Calculated properties

Within finite-field PBEsol, those unreacted O-H bonds that were held in place (3 per cell) around the step O-H* + SiMe3(NMe2) → O-SiMe3* + HNMe2 on OH-covered monoclinic HfO2(-111) (2.3 terminal OH nm⁻², 2.3 bridging OH nm⁻²) (in-plane cell area of 1.3 nm²) (remark: not checked against measurements; the product may have lower forms; each bond is taken as a local mode) is found to have a summed infrared intensity of their stretches (after the step, field normal to the surface) of 41 km/mol. Within PW6B95-D3(BJ)//ωB97X-D3(BJ), the gas-phase protolysis SiH3N(CH3)2 + CH3SH → SiH3SCH3 + HN(CH3)2 (remark: the same calculation in ωB97M-V missed its lab check on activation energies; part of the path wasn't followed, so the barrier may be higher) is found to have an activation enthalpy at 298 K (from separated reactants, singlet path) of 63.6 kJ/mol. Within HSE06 hybrid DFT, a P atom occupying a Si lattice site neighboring a vanadium atom occupying a Si lattice site in 4H-SiC (P6_3mc) (4H polytype, charge 0, spin 1, on the quasi-cubic site of Si and the quasi-cubic site of Si, about C1 symmetry, nucleus: V with 4 C at 2.01 to 2.06 Å, part of the defect and with the most spin) (remark: not checked against measurements; the sign means little, as η is near 1) is found to have a quadrupole coupling eQVzz/h of ⁵¹V of 1.14 MHz and a field-gradient asymmetry η of 0.99. The reaction Al(CH3)* + 2 F* → Al vacancy + AlF2(CH3)(g) at a top Al atom (originally bonded to 6 F) on six-coordinate site of α-AlF3(01-12) (surface area of 1.92 nm² per cell) was studied in RPBE//r²SCAN+rVV10 (remark: not checked against measurements), where its desorption energy of the etch product equals 2.89 eV. The reaction Al* + 2 Zn(CH3)2(g) → [2 Zn in Al's place, with 1 CH3 adsorbed]* + Al(CH3)3(g) at a top Al atom (originally bonded to 3 O) on bare α-Al2O3(0001) (1.37 nm² cell) was studied in RPBE//r²SCAN+rVV10 (remark: not checked against measurements), where its reaction energy of the conversion equals 2.16 eV. An O atom (bonded to 5 Zn; 2.77 Å from the defect) at an O vacancy holding one H (charge +1; as H on metal; the missing O was bonded to 4 Zn; nearest metals Zn at 1.8 Å, Zn at 1.8 Å, Zn at 2.0 Å, Zn at 2.4 Å and Zn at 3.1 Å) in amorphous In-Zn-O with In:Zn = 1:2 was studied in r2SCAN meta-GGA (remark: such values missed their lab check; a learned potential made the glass), where its quadrupole coupling C_Q of ¹⁷O equals -1.54 MHz and its field-gradient asymmetry η equals 0.51. Within r²SCAN+rVV10 on rescaled rev-vdW-DF2 geometries, Ru substituted for one Mo atom 0.1 Å beneath the Mo/Si-terminated tetragonal MoSi2(110) surface (remark: the same calculation in rev-vdW-DF2 missed its lab check on pure metals) is found to have a substitution energy (Ru taken from solid Ru, Mo returned to solid Mo) of -1.17 eV and a segregation energy (from the like site 4.6 Å deep, negative if this site is favored) of -1.58 eV. Within HSE06 on r²SCAN geometries, an O atom (bonded to 3 Ga; 2.72 Å from the defect) at an O vacancy with one H 2.5 Å away (charge -1; as H on metal; the missing O was bonded to 3 Ga; the metals nearest to the vacant site are Ga at 1.1 Å, Ga at 1.6 Å, Ga at 2.5 Å, Ga at 3.1 Å and Ga at 3.4 Å) in Ga2O3 (amorphous) (remark: such values missed their lab check; a learned potential made the glass; metals trap two of the electrons) is found to have a quadrupole coupling C_Q of ¹⁷O of 6.71 MHz. Within rev-vdW-DF2, the reaction MoO2(acac)2* + O* → MoO2(CH3C(O)CHC(CH2)O)(acac)* + OH* on Mo(321) (acac: acetylacetonate) (remark: this method missed its lab check; the barrier may be far too high, as the path may not begin at the reactant's lowest pose) is found to have an activation barrier from the separately adsorbed reactants of 1.50 eV. Within HSE06-D3(BJ)//r²SCAN+rVV10, the etch step (*O)3SiF + HF(g) → (*O)2SiF2 + *OH (HF breaking the Si-O back bond; biaxially strained by -4%) on OH-terminated SiO2(101) (α-cristobalite, single silanols, 4.9 OH nm⁻²) (simulation cell of 1.50 nm²) is found to have a calculated gap of the thin slab with its surface states (before the step) of 7.90 eV, a highest occupied level of the slab (before the step, relative to vacuum) of -9.23 eV, a lowest unoccupied level of the slab (before the step, relative to vacuum) of -1.33 eV, a calculated gap of the thin slab with its surface states (at the transition state) of 7.68 eV and a calculated gap of the thin slab with its surface states (with the products adsorbed) of 7.99 eV. Within r²SCAN with HSE06 band edges, Ag on Y's site in YAG (Y3Al5O12) (Ia-3d) (remark: less sure for a partly filled d or f shell; the carriers may be the host's own; a charge may not be stable; the host's gap may be too narrow) is found to have a transition level above valence band (+2/+1) of 0.58 eV and a transition level below conduction band (+2/+1) of 5.67 eV. Within r²SCAN-D4//ωB97X-D3(BJ), the gas-phase dissociative electron attachment e⁻ + P(NH2)(NHtBu)2 → P(NHtBu)2 + NH2⁻ (remark: not checked against measurements) is found to have a thermochemical threshold energy at 0 K of 2.62 eV. The removal of one surface atom as H2O(g) on hydroxyl-terminated monoclinic ZrO2(001) with 7.5 bridging OH/nm², loaded with 7.5 HCl/nm² (surface area of 1.07 nm² per cell) was studied in rev-vdW-DF2//r²SCAN+rVV10 (remark: not checked against measurements; a rebuilt layer, which a real surface needn't reach; an upper bound), where its removal energy (at the easiest site found, with any ligands taken from the surface) equals 1.22 eV. the reaction H2O* + O* → 2 OH* on Ru/Si-terminated CsCl-type RuSi(110) precovered with 14.4 Si per nm² (in-plane cell area 0.97 nm²) was studied in RPBE//rev-vdW-DF2 (remark: the surface itself rearranges; it binds differently on the clean surface), where its energy of the transition state less that on the clean surface, both relative to the gas equals -0.96 eV. Within r2SCAN meta-GGA, a Zn atom (bonded to 5 O; 3.29 Å from the defect) at an O vacancy with one H 2.4 Å away (charge -1; as H on metal; the missing O was bonded to 2 Ga and 1 Zn; the metals nearest to the vacant site are Zn at 1.4 Å, Ga at 1.4 Å, Ga at 2.0 Å, Zn at 3.4 Å and Zn at 3.7 Å) in amorphous InGaZnO4 (cooled at 3 K/ps) (remark: not checked against measurements; a learned potential made the glass; it may ionize in a larger cell; metals trap two of the electrons, and in HSE06 such forms are almost never as stable as charge +1; without the cell's charged background, about 0.2 eV higher per unit of positive charge; with the core hole its sign may differ) is found to have an initial-state Zn 1s binding-energy shift (relative to its element's mean in the defect-free film) of -0.01 eV and an initial-state Zn 1s binding-energy shift (relative to the same atom without the defect) of -0.05 eV. inward diffusion of N at the Al-terminated Al3Ta(110) surface (the most weakly bound atom of an adsorbed layer of 4.3 N atoms/nm² (3 per cell), with the others left on the surface, from its most stable site on the surface to that up to 2.15 Å deep) was studied in RPBE + harmonic transition-state theory on rescaled rev-vdW-DF2 geometries and vibrations (remark: not checked against measurements), where its log10 of the rate constant in s⁻¹ (200 °C) equals 1.1, its log10 of the rate constant in s⁻¹ (300 °C) equals 3.2 and its log10 of the rate constant in s⁻¹ (400 °C) equals 4.7.